Simulation summary

Within PBEsol ΔSCF on r2SCAN+rVV10 geometries, a Cl atom (bonded to Si, and to Ru of the surface; one of 2 alike) of intact adsorbed SiMeCl3 on bare (0001)-oriented ruthenium surface (coverage 0.99 per nm²) (remark: its lab check passed, but had no case like this; at best metastable, as a reacted form is lower) is found to have a Cl 2p3/2 BE (vs. EF, one-point calibration to experiment) of 200.26 eV. Within HSE06 ΔSCF on r2SCAN+rVV10 geometries, a Cl atom (bonded to 3 Zn of the surface) of reacted SiMe3Cl (split into C3H9FSi (with F from the slab, with no bond to the surface) and Cl (on Zn)) on fluorinated wurtzite ZnO(0001), with 5.6 bridging F per nm² (coverage 0.92 per nm²) (remark: its lab check passed, but had no case like this; the slab has an unscreened polarization field; the slab's own field lowers the top's lines by roughly 0.2 eV against the substrate's; other products may be lower) is found to have a Cl 2p3/2 core-level binding energy (CLBE, from the surface's pre-adsorption vacuum level, aligned to one measured peak) of 204.31 eV. Within RPBE ΔSCF on r2SCAN+rVV10 geometries, a Cl atom (bonded to Si, and to Ir of the surface) of intact adsorbed SiMe2Cl2 on Ir(111), with a quarter layer of O in fcc hollows (2×2) (coverage 0.98 per nm²) (remark: its lab check passed, but had no case like this; at best metastable, as a reacted form is lower) is found to have a Cl 2p3/2 BE (vs. EF, one-point calibration to experiment) of 199.32 eV. Within r2SCAN ΔSCF on r2SCAN+rVV10 geometries, a Cl atom (bonded to Al, and to Hf of the surface) of intact adsorbed AlCl3 on fluorinated monoclinic HfO2(-111), with 18.3 F per nm² (coverage 0.76 per nm²) (remark: its lab check passed, but had no case like this; the surface is metastable, as it has a lower form; a bond of the surface opens) is found to have a Cl 2p3/2 core-level binding energy (CLBE, from the surface's pre-adsorption vacuum level, aligned to one measured peak) of 206.62 eV. A Cl atom (bonded to Zr, and to Ti of the surface; one of 3 alike) of intact adsorbed ZrCl4 on pristine anatase TiO2(101) (coverage 0.86 per nm²) was studied in HSE06 ΔSCF on r2SCAN+rVV10 geometries (remark: its lab check passed, but had no case like this), where its Cl 2p3/2 core-level binding energy (CLBE, from the surface's pre-adsorption vacuum level, aligned to one measured peak) equals 203.86 eV. Within RPBE ΔSCF on r2SCAN+rVV10 geometries, a Cl atom (in ClOW; bonded to W, and to W of the surface) of reacted WOCl4 (split into ClOW (on W) and 3 × Cl (on W)) on bare W(110) (coverage 0.88 per nm²) (remark: its lab check passed, but had no case like this; other products may be lower) is found to have a Cl 2p3/2 BE (vs. EF, one-point calibration to experiment) of 199.04 eV.